Computed values

crystal, case, theory, remark, cross section at the 1st of 3 maxima in the O K-edge NEXAFS spectrum [Mb], σ_abs at O K-edge peak 2 of 3 [Mb], σ_abs at the 3rd of 3 O K-edge peaks [Mb]
amorphous InGaZnO4 generated with a cooling rate of 270 K/ps, "O atom (neighbours Zn at 1.89 Å (which has 4 O), Zn at 2.00 Å (4 O), Zn at 2.02 Å (4 O), In at 2.23 Å (6 O)), defect-free, melt-quenched sample 1, broadened by 1 eV, energy scale aligned to the experimental peak of ZnO", LAK with a full core hole on r2SCAN geometries, not checked against measurements; a learned potential made the glass, 1.03, 0.68, 0.41